r²SCAN+rVV10 predicts that YCsSe2 in R-3m has a total magnetic moment per atom of 0.00 μ_B/atom. PBEsol gives Zr3KC2O2 in P3m1 a total magnetic moment per atom of 0.00 μ_B/atom. r2SCAN gives TaTlF6 in R-3 a total magnetic moment per atom of 0.00 μ_B/atom. r²SCAN+rVV10 gives Tl2Pd3Se2 in R-3m a total magnetic moment per atom of 0.00 μ_B/atom. r2SCAN gives V5MgH6 in C2/m a total magnetic moment per atom of 0.00 μ_B/atom. r²SCAN+rVV10 gives silver subfluoride (Ag2F) in P-3m1 a total magnetic moment per atom of 0.00 μ_B/atom. r2SCAN predicts that Ag2MoO4 in Fd-3m has a total magnetic moment per atom of 0.00 μ_B/atom. r2SCAN predicts that MgCu3S8 in P2/m has a total magnetic moment per atom of 0.00 μ_B/atom.